Task: estimate the DFT (r2SCAN) result for orthorhombic MoGaGe (Fdd2) (slab: large) (remark: +2.98 eV on another face).
Answer: r2SCAN adsorption energy of C relative to that of O 2.43 eV

Task: estimate the DFT (r2SCAN) result for Mo3Zn2N (P4132) (slab: large).
Answer: r2SCAN adsorption energy of C relative to that of O 3.22 eV

Q: What does DFT (r2SCAN) give for hexagonal YPt2B (P6222) (slab: large) (remark: +4.41 eV and +4.62 eV on other faces)?
A: The r2SCAN adsorption energy of C relative to that of O is 4.68 eV.